RuCoNiCu2Al5 (space group Amm2), -1.2% uniaxial strain along [001] by DFT-PBEsol => cell volume per atom 12.3 Å^3/atom
Co2 Hg1 Rh1 Sc4 (space group R-3m) by PET-OMat-S (machine-learned potential) => ΔHf -0.46 eV/atom